Computed values

r²SCAN run on GdFe2Si2 (I4/mmm), (103) surface, ending in Fe over Si finished: outward relaxation of surface Fe atoms relative to the slab center = -0.35 Å
r2SCAN+rVV10 run on GaxAl1−xSb (x = 0.244) (F-43m), chemically disordered alloy finished: formation energy per atom = -0.23 eV/atom